First-principles data

According to HSE06, Rb2CdZn2S4 (space group C2/m) has a theoretical band gap of 3.01 eV.
According to r2SCAN, BaPd2Sn2 (space group P21/m) has an absorption of a small sphere in water (400 to 700 nm) of 33 μm²/μm³ and an absorption of a small sphere in water (700 to 1350 nm) of 4.8 μm²/μm³.
At the r2SCAN shifted to the HSE06 gap level, La3InCrS7 (space group P1) shows a theoretical onset above band gap of 0.10 eV, an onset of direct absorption at 10 per μm of 4.24 eV, a direct absorption at 589 nm of 0.00 per μm and an efficiency of an ideal solar cell 0.5 μm thick by direct absorption of 9.5 %.
At the r2SCAN+rVV10 shifted to the HSE06 gap level, GaSe2 (space group P-1) shows a refractive index at long wavelengths of 2.62, an electronic permittivity of 6.85, a refractive index at 589 nm of 2.79, a birefringence at long wavelengths of 0.319, a birefringence at 589 nm of 0.464 and an onset of direct absorption at 1 per μm of 1.58 eV.
According to r2SCAN+U, MgCoSnF6 (space group P312) has a shear modulus of 25.3 GPa, a Young's modulus of 68.5 GPa, a Poisson ratio of 0.35, a density of 4.20 g/cm³, a hydrostatic bulk modulus of 73.8 GPa and a universal anisotropy index of 0.95.
According to r2SCAN shifted to the HSE06 gap, Fr2Be3S4 (space group Ibam) has a refractive index at 589 nm (along a) of 2.16, a refractive index at 589 nm (along b) of 2.16 and a refractive index at 589 nm (along c) of 2.13.
At the r2SCAN level, MgZn (space group Pmma) shows a unscreened plasma energy of free electrons of 7.52 eV, a least unscreened plasma energy over polarisations of 6.78 eV, a lowest plasmon of 12.11 eV, a plasmonic quality −ε1/ε2 at 633 nm of 1.5, a sunlight absorbed by an opaque piece of 18 % and a daylight through a 10 nm film of 15 %.
According to r2SCAN+U, TiW3(PO4)6 (space group P1) has an energy of formation of -2.45 eV/atom.
At the r2SCAN+U+rVV10 level, C14H28CoNa2O20 (space group P-1) shows a theoretical least direct gap of 2.98 eV.
At the r2SCAN level, V2MoPt8 (space group C2/m) shows a mean Bader charge (V) of 1.35 e, a mean Bader charge (Mo) of 1.28 e and a mean Bader charge (Pt) of -0.50 e.
Experiment gives Rb6HgSe4 (P63mc) a density of 4.19 g/cm³ (hexagonal, directly measured density). At the r2SCAN+rVV10 level, Rb6HgSe4 (space group P6_3mc) shows an energy above hull of 0.0 meV/atom, a cohesive energy of 2.68 eV/atom, a density of 4.23 g/cm³ and a formation energy with spin-orbit coupling of -1.181 eV/atom.
According to r2SCAN+U+rVV10, MgMnCl6 (space group C2) has a shear modulus of 10.5 GPa, a Young's modulus of 26.7 GPa, a Poisson ratio of 0.27, a density of 2.63 g/cm³, a hydrostatic bulk modulus of 17.5 GPa and a universal anisotropy index of 2.6.